{"compound": "hexagonal Zr2Fe3Ge", "space_group": "P6_3/mmc", "method": "r2SCAN+SOC", "magnetization due to electron spin [T]": 0.59}